Simulation summary

According to r2SCAN+rVV10, triclinic In2(CH3)4(B12H12) [#2] has an energy of formation of -0.2 eV per atom.

According to a calculation of effective masses (r2SCAN on HSE06's structure, without spin-orbit coupling), scheelite-type sodium yttrium molybdate [#82] has a mean hole mass of 3.36 mₑ, a density-of-states mass of the electrons of 3.95 mₑ, an electron mass in the lightest direction of 1.59 mₑ, an electron mass in the heaviest direction of 34.29 mₑ, an electrons' distance to the next band at their edge of 0.55 eV and a density-of-states mass of the holes of 6.35 mₑ.

At the PBEsol level, orthorhombic Na2InPb intermetallic [#47] (wavelength: 633, thickness: 10) shows a chroma C* of 18, a share of sunlight that a flat surface absorbs of 19 %, a transmittance of daylight through a film 10 nm thick of 42 %, a width of the hyperbolic range of photon energy of 0.28 eV and a contrast of the reflectance between polarisations at 633 nm of 52 points.

According to r2SCAN+rVV10, orthorhombic ordered MnSe0.75S0.25 [#25] has a density-of-states mass of the electrons of 2.24 mₑ, an electron mass in the lightest direction of 0.62 mₑ, an electron mass in the heaviest direction of 2.62 mₑ, an electrons' distance to the next band at their edge of 0.00 eV, a density-of-states mass of the holes of 0.63 mₑ and a hole mass in the lightest direction of 0.32 mₑ.

At the PBEsol level, hexagonal barium actinium telluride BaAcTe2 [#194] (wavelength: 633, thickness: 200) shows a least plasma energy over polarisations of 3.07 eV, a reflectance at 633 nm of 13 %, a plasmonic quality −ε1/ε2 at 633 nm of 0.00, a lightness L* of 50, a redness a* of -3 and a yellowness b* of -16.

At the r2SCAN level, orthorhombic lithium strontium antimonide LiSrSb [#62] shows a static permittivity of 17.

According to r2SCAN, LiBeScN2 [P3m1] has an energy of formation of -1.3 eV per atom.

According to DD-r2SCANH, SO2 [Aea2] has a computed band gap of 6.5 eV.

At the rev-vdW-DF2 level, rhombohedral calcium lead arsenide CaPb2As2 [#166] shows an energy of formation of -0.5 eV per atom.

At the r2SCAN level, trigonal sodium tin antimonide Na6SnSb [#164] shows a spin polarisation of the current, negative for the minority spin of 0.0 %, a lowest plasma frequency of any direction of 0.39 eV, a highest plasma frequency of any direction of 2.48 eV, a resistivity times mean free path of 46.4 10⁻¹⁶ Ω m², a resistivity times mean free path, along the best axis of 32.0 10⁻¹⁶ Ω m² and a resistivity times mean free path, along the worst axis of 474.2 10⁻¹⁶ Ω m².

At the r2SCAN level, cubic thallium cadmium fluoride [#221] shows an electronic permittivity of 3.04, a lowest optical vibration at Γ of -45 cm⁻¹ and a highest vibration at Γ, with the longitudinal shift of 465 cm⁻¹.

At the r2SCAN level, cubic cesium sodium lutetium fluoride Cs2NaLuF6 [#225] (remark: without LO-TO splitting) shows a top optical phonon of 479 cm⁻¹.